First-principles data

Crystal  System  Method  Remark  Result
silicon-doped Hf0.5Zr0.5O2, monoclinic P21/c polymorph, 6.25% cation-site doping  clamped to the polar phase's (001) plane at 0% biaxial strain, in its own lowest orientation, one quasi-random Hf15Zr15Si2O64 cell  r2SCAN+rVV10  not checked against measurements; the monoclinic phase is strongly distorted  mean static dielectric constant at fixed strain 18.4; out-of-plane static dielectric constant at constant strain, long and twofold axes lying in the film plane 21.0; mean high-frequency relative permittivity 4.64; lowest principal clamped static permittivity ε^S 15.8; intermediate principal static κ at fixed strain 18.2; highest principal component of the static clamped-strain permittivity 21.1
tetragonal (P42/nmc) HfO2 with La on 3.12% of the cation sites and F on 1.56% of the anion sites  stress-free, one quasi-random Hf31LaO63F cell  r2SCAN+rVV10  this method missed its lab check; the tetragonal cell is distorted, and is tetragonal only on average  mean static dielectric constant at fixed strain 50.1; lowest principal clamped static permittivity ε^S 18.6; intermediate principal static κ at fixed strain 52.3; highest principal component of the static clamped-strain permittivity 79.3
t-HfO2:In (P42/nmc) with 18.8% In on the cation sublattice and 4.69% charge-compensating V_O on the O sublattice  stress-free, one quasi-random Hf26In6O61 cell  DFT-LDA  the same calculation in r2SCAN+rVV10 missed its lab check; the tetragonal cell is distorted, and is tetragonal only on average  mean static dielectric constant at fixed strain 23.5; lowest principal clamped static permittivity ε^S 22.0; intermediate principal static κ at fixed strain 23.3; highest principal component of the static clamped-strain permittivity 25.2
P21/c monoclinic phase of HfO2 with Sr dopants at 3.12% of cation sites and charge-neutralizing O vacancies at 1.56% of sites  clamped to the polar phase's (111) plane at -2% biaxial strain, in its own lowest orientation, one quasi-random Hf31SrO63 cell  r2SCAN meta-GGA  not checked against measurements; the monoclinic phase is strongly distorted  mean static dielectric constant at fixed strain 21.3; εr,⊥ (static, clamped), long axis ~55° and twofold axis ~55° to the film's normal, normal within its acute angle 20.9; mean high-frequency relative permittivity 4.49; lowest principal clamped static permittivity ε^S 15.3; intermediate principal static κ at fixed strain 21.0; highest principal component of the static clamped-strain permittivity 27.5
ZrO2 with the monoclinic P21/c structure, N incorporated on 6.25% of anion sites, O-site vacancies (3.12%) providing charge compensation  stress-free, Zr32O58N4 cell  DFT (PBEsol)  -  mean static dielectric constant at fixed strain 20.6; lowest principal clamped static permittivity ε^S 18.0; intermediate principal static κ at fixed strain 21.3; highest principal component of the static clamped-strain permittivity 22.4
monoclinic (P21/c) ZrO2 with Co on 3.12% of the cation sites and compensating vacancies on 1.56% of the O sites  stress-free, one quasi-random Zr31CoO63 cell  r2SCAN meta-GGA  -  mean static dielectric constant at fixed strain 19.8; lowest principal clamped static permittivity ε^S 16.5; intermediate principal static κ at fixed strain 20.9; highest principal component of the static clamped-strain permittivity 22.1
t-HfO2:Er (P42/nmc) with 6.25% Er on the cation sublattice and 1.56% charge-compensating V_O on the O sublattice  clamped to the polar phase's (001) plane at -2% biaxial strain, in its own lowest orientation, one quasi-random Hf30Er2O63 cell  r2SCAN meta-GGA  the same calculation in r2SCAN+rVV10 missed its lab check  mean static dielectric constant at fixed strain 46.8; static εzz at fixed strain, z along the film normal and the fourfold axis normal to z 60.6; lowest principal clamped static permittivity ε^S 19.7; intermediate principal static κ at fixed strain 45.7; highest principal component of the static clamped-strain permittivity 75.1
polar Pca2₁ Hf0.5Zr0.5O2 containing Gd on 6.25% of cation sites together with compensating O-site vacancies on 1.56% of O sites  (111) film at -3% biaxial strain, one quasi-random Hf15Zr15Gd2O63 cell  r2SCAN meta-GGA  not checked against measurements  mean static dielectric constant at fixed strain 23.7; through-thickness static dielectric constant at fixed strain 24.9; mean high-frequency relative permittivity 4.82; εa at fixed strain (static, long axis) 19.8; static relative permittivity εr along the b axis at constant strain 23.8; static dielectric constant parallel to the polarization axis c at constant strain 27.5
m-phase ZrO2 (P21/c) containing yttrium at 3.12% and niobium at 3.12% of all cations  stress-free, one quasi-random Zr30YNbO64 cell  DFT (PBEsol)  -  mean static dielectric constant at fixed strain 21.0; lowest principal clamped static permittivity ε^S 17.1; intermediate principal static κ at fixed strain 22.0; highest principal component of the static clamped-strain permittivity 24.0
TiO2 with a rutile-type crystal structure  (101) film strained 25% of the way to the lattice of WO2, space group P1, the ideal rutile cell's axes, single domain at 0 K and fixed strain  r2SCAN+rVV10 with PBEsol's Born charges and ε∞  this method missed its lab check; its symmetry isn't settled; undoped rutile TiO2 comes out much too soft  average static dielectric constant 319; out-of-plane static κ 326; static εr (E ∥ a) 223; εb(0) 259; εc(0) 474
tetragonal (P42/nmc) HfO2  clamped to the polar phase's (101) plane at -1% biaxial strain, in its own lowest orientation  r2SCAN meta-GGA  the same calculation in r2SCAN+rVV10 missed its lab check; functionals disagree widely  mean static dielectric constant at fixed strain 78.0; out-of-plane static permittivity at fixed strain, fourfold axis about 45° from the film normal 73.8; lowest principal clamped static permittivity ε^S 16.5; intermediate principal static κ at fixed strain 95.9; highest principal component of the static clamped-strain permittivity 121.6
P42/nmc Hf0.5Zr0.5O2 containing 1.56% uncompensated V_O per O site  stress-free, one quasi-random Hf16Zr16O63 cell  r2SCAN meta-GGA  the same calculation in r2SCAN+rVV10 missed its lab check; functionals disagree widely  mean static dielectric constant at fixed strain 78.0; lowest principal clamped static permittivity ε^S 17.7; intermediate principal static κ at fixed strain 107.2; highest principal component of the static clamped-strain permittivity 109.2
Ce-substituted Pca2₁ ZrO2, 12.5% of cation sites  (111) film at 0% biaxial strain, one quasi-random Zr28Ce4O64 cell  DFT-LDA  not checked against measurements  mean static dielectric constant at fixed strain 27.9; through-thickness static dielectric constant at fixed strain 27.6; mean high-frequency relative permittivity 5.81; εa at fixed strain (static, long axis) 23.3; static relative permittivity εr along the b axis at constant strain 29.0; static dielectric constant parallel to the polarization axis c at constant strain 31.4
tetragonal (P42/nmc) HfO2 co-doped with Al on 12.5% and Ti on 6.25% of the cation sites, with compensating vacancies on 3.12% of the O sites  stress-free, one quasi-random Hf26Al4Ti2O62 cell  DFT (PBEsol)  the same calculation in r2SCAN+rVV10 missed its lab check; the tetragonal cell is distorted, and is tetragonal only on average  mean static dielectric constant at fixed strain 28.2; lowest principal clamped static permittivity ε^S 20.0; intermediate principal static κ at fixed strain 30.5; highest principal component of the static clamped-strain permittivity 34.2
Hf0.5Zr0.5O2 in the tetragonal P42/nmc phase with 6.25% cerium substitution on the cation sublattice  clamped to the polar phase's (111) plane at 0% biaxial strain, in its own lowest orientation, one quasi-random Hf15Zr15Ce2O64 cell  DFT-LDA  the same calculation in r2SCAN+rVV10 missed its lab check; functionals disagree widely  mean static dielectric constant at fixed strain 46.1; out-of-plane static permittivity at fixed strain, fourfold axis about 55° from the film normal 46.5; lowest principal clamped static permittivity ε^S 20.8; intermediate principal static κ at fixed strain 53.9; highest principal component of the static clamped-strain permittivity 63.5
dual cation-doped m-Hf0.5Zr0.5O2 (P21/c) with La on 6.25% and Sc on 6.25% of cation sites and charge-compensating vacancies on 3.12% of O sites  stress-free, one quasi-random Hf14Zr14La2Sc2O62 cell  DFT (PBEsol)  -  mean static dielectric constant at fixed strain 19.8; lowest principal clamped static permittivity ε^S 17.0; intermediate principal static κ at fixed strain 20.4; highest principal component of the static clamped-strain permittivity 22.0
polar orthorhombic (Pca21) Hf0.5Zr0.5O2 with Ge on 6.25% of the cation sites  (111) film at +2% biaxial strain, one quasi-random Hf15Zr15Ge2O64 cell  r2SCAN meta-GGA  not checked against measurements  mean static dielectric constant at fixed strain 32.0; through-thickness static dielectric constant at fixed strain 30.4; mean high-frequency relative permittivity 4.79; εa at fixed strain (static, long axis) 20.0; static relative permittivity εr along the b axis at constant strain 33.0; static dielectric constant parallel to the polarization axis c at constant strain 43.0
t-Hf0.5Zr0.5O2:Ba (P42/nmc) with 3.12% Ba on the cation sublattice and 1.56% charge-compensating V_O on the O sublattice  clamped to the polar phase's (001) plane at +2% biaxial strain, in its own lowest orientation, one quasi-random Zr16Hf15BaO63 cell  DFT-LDA  the same calculation in r2SCAN+rVV10 missed its lab check; the tetragonal cell is distorted, and is tetragonal only on average  mean static dielectric constant at fixed strain 41.7; static εzz at fixed strain, z along the film normal and the fourfold axis normal to z 48.2; lowest principal clamped static permittivity ε^S 24.3; intermediate principal static κ at fixed strain 43.3; highest principal component of the static clamped-strain permittivity 57.4
t-ZrO2:Al (P42/nmc) with 6.25% Al on the cation sublattice and 1.56% charge-compensating V_O on the O sublattice  clamped to the polar phase's (111) plane at -3% biaxial strain, in its own lowest orientation, one quasi-random Zr30Al2O63 cell  DFT (PBEsol)  the same calculation in r2SCAN+rVV10 missed its lab check; the tetragonal cell is distorted, and is tetragonal only on average; linear only in small fields  mean static dielectric constant at fixed strain 39.3; out-of-plane static permittivity at fixed strain, fourfold axis about 55° from the film normal 47.7; lowest principal clamped static permittivity ε^S 20.1; intermediate principal static κ at fixed strain 38.9; highest principal component of the static clamped-strain permittivity 59.0
rutile TiO2 supercell (8 formula units) containing 1 oxygen vacancy and 2 Sc substituting for Ti  lowest arrangement found, (101) film clamped to the lattice of SnO2, space group P1, the ideal rutile cell's axes, single domain at 0 K and fixed strain  r2SCAN+rVV10 with PBEsol's Born charges and ε∞  this method missed its lab check; undoped rutile TiO2 comes out much too soft  average static dielectric constant 51.1; out-of-plane static κ 39.3; static εr (E ∥ a) 55.7; εb(0) 55.9; εc(0) 41.7
SrTiO3 (perovskite, 4 f.u.) with In-for-Ti substitution (×2) and O vacancy (×1)  lowest arrangement found, stress-free, space group Cm, pseudocubic axes a ≤ b ≤ c, single domain at 0 K and fixed strain  r2SCAN+rVV10 with PBEsol's Born charges and ε∞  this method missed its lab check; omits the quantum motion that keeps real SrTiO3 non-polar  average static dielectric constant 21.6; static εr (E ∥ a) 26.1; εb(0) 23.0; εc(0) 15.8
4-formula-unit SrTiO3 perovskite supercell with 1 Ba substituted for Sr  (111) film clamped to the lattice of SrRuO3, space group Pm, pseudocubic axes a ≤ b ≤ c, single domain at 0 K and fixed strain  DFT-LDA  the same calculation in r2SCAN+rVV10 missed its lab check; a very soft mode makes the permittivity uncertain normal to the film; functionals disagree over twofold along one direction; functionals disagree on how polar it is; for one orientation of the dopants; the cell is polar, so this may be a frozen ferroelectric's response; its symmetry isn't settled; omits the quantum motion that keeps real SrTiO3 non-polar  average static dielectric constant 940; out-of-plane static κ 840; static εr (E ∥ a) 1900; εb(0) 466; εc(0) 466
tetragonal (P42/nmc) HfO2 with Y on 6.25% of the cation sites, Sc on 6.25% of the cation sites and compensating vacancies on 3.12% of the O sites  stress-free, one quasi-random Hf28Y2Sc2O62 cell  r2SCAN meta-GGA  the same calculation in r2SCAN+rVV10 missed its lab check; the tetragonal cell is distorted, and is tetragonal only on average  mean static dielectric constant at fixed strain 26.7; lowest principal clamped static permittivity ε^S 22.1; intermediate principal static κ at fixed strain 27.7; highest principal component of the static clamped-strain permittivity 30.2
perovskite SrTiO3 with 2 Nb for Ti and 1 Sr vacancy in 8 formula units  lowest arrangement found, stress-free, space group P2, pseudocubic axes a ≤ b ≤ c, single domain at 0 K and fixed strain  DFT-LDA  the same calculation in r2SCAN+rVV10 missed its lab check; the cell is polar, so this may be a frozen ferroelectric's response; omits the quantum motion that keeps real SrTiO3 non-polar  average static dielectric constant 167; static εr (E ∥ a) 204; εb(0) 228; εc(0) 70.8
tetragonal (P42/nmc) Hf0.5Zr0.5O2 with Sr on 6.25% of the cation sites and compensating vacancies on 3.12% of the O sites  clamped to the polar phase's (001) plane at 0% biaxial strain, in its own lowest orientation, one quasi-random Hf15Zr15Sr2O62 cell  r2SCAN meta-GGA  the same calculation in r2SCAN+rVV10 missed its lab check; the tetragonal cell is distorted, and is tetragonal only on average  mean static dielectric constant at fixed strain 30.3; static εzz at fixed strain, z along the film normal and the fourfold axis normal to z 35.4; lowest principal clamped static permittivity ε^S 24.6; intermediate principal static κ at fixed strain 29.5; highest principal component of the static clamped-strain permittivity 36.8
tetragonal (P42/nmc) HfO2 with Mg on 3.12% of the cation sites and compensating vacancies on 1.56% of the O sites  clamped to the polar phase's (111) plane at -1% biaxial strain, in its own lowest orientation, one quasi-random Hf31MgO63 cell  DFT-LDA  the same calculation in r2SCAN+rVV10 missed its lab check; the tetragonal cell is distorted, and is tetragonal only on average  mean static dielectric constant at fixed strain 32.2; out-of-plane static permittivity at fixed strain, fourfold axis about 55° from the film normal 30.0; lowest principal clamped static permittivity ε^S 20.7; intermediate principal static κ at fixed strain 34.7; highest principal component of the static clamped-strain permittivity 41.2
rutile-phase TiO2 containing 2 P in place of Ti and 2 N in place of O per 8 formula units  lowest arrangement found, stress-free, space group C2, the ideal rutile cell's axes a ≤ b, single domain at 0 K and fixed strain  DFT-LDA  the same calculation in r2SCAN+rVV10 missed its lab check; the rutile cell is partly reconstructed; the cell is polar, so this may be a frozen ferroelectric's response; undoped rutile TiO2 comes out much too soft  average static dielectric constant 35.2; static εr (E ∥ a) 26.8; εb(0) 26.8; εc(0) 52.1
HfO2 in the tetragonal P42/nmc phase with 3.12% indium and 3.12% niobium substitution on the cation sublattice  stress-free, one quasi-random Hf30InNbO64 cell  DFT (PBEsol)  the same calculation in r2SCAN+rVV10 missed its lab check; functionals disagree widely  mean static dielectric constant at fixed strain 95.0; lowest principal clamped static permittivity ε^S 18.2; intermediate principal static κ at fixed strain 124.5; highest principal component of the static clamped-strain permittivity 142.2
polar Pca2₁ ZrO2 containing Mg on 3.12% of cation sites together with compensating O-site vacancies on 1.56% of O sites  (111) film at +2% biaxial strain, one quasi-random Zr31MgO63 cell  r2SCAN meta-GGA  not checked against measurements  mean static dielectric constant at fixed strain 28.8; through-thickness static dielectric constant at fixed strain 27.7; mean high-frequency relative permittivity 4.94; εa at fixed strain (static, long axis) 22.3; static relative permittivity εr along the b axis at constant strain 31.3; static dielectric constant parallel to the polarization axis c at constant strain 32.8
monoclinic (P21/c) Hf0.5Zr0.5O2 with La on 6.25% of the cation sites and compensating vacancies on 1.56% of the O sites  clamped to the polar phase's (111) plane at 0% biaxial strain, in its own lowest orientation, one quasi-random Hf15Zr15La2O63 cell  DFT-LDA  not checked against measurements  mean static dielectric constant at fixed strain 20.4; zero-frequency out-of-plane permittivity, strain-clamped, with long axis roughly 55° and twofold axis roughly 55° from the film normal and the normal in the obtuse monoclinic angle 21.8; mean high-frequency relative permittivity 5.34; lowest principal clamped static permittivity ε^S 18.8; intermediate principal static κ at fixed strain 20.2; highest principal component of the static clamped-strain permittivity 22.3
rutile TiO2 supercell (8 formula units) containing 1 oxygen vacancy and 2 Al substituting for Ti  lowest arrangement found, (101) film at +2% biaxial strain, space group P1, the ideal rutile cell's axes, single domain at 0 K and fixed strain  DFT (PBEsol)  the same calculation in r2SCAN+rVV10 missed its lab check; the cell is polar, so this may be a frozen ferroelectric's response; undoped rutile TiO2 comes out much too soft  average static dielectric constant 50.3; out-of-plane static κ 73.1; static εr (E ∥ a) 28.0; εb(0) 29.3; εc(0) 93.6
Al-doped m-HfO2 (P21/c, 6.25% cation substitution, 1.56% of O sites vacant for charge compensation, dopants filling successive cation planes normal to the polar-phase c axis)  stress-free, Hf30Al2O63 cell  r2SCAN+rVV10  -  mean static dielectric constant at fixed strain 17.6; lowest principal clamped static permittivity ε^S 14.9; intermediate principal static κ at fixed strain 18.3; highest principal component of the static clamped-strain permittivity 19.6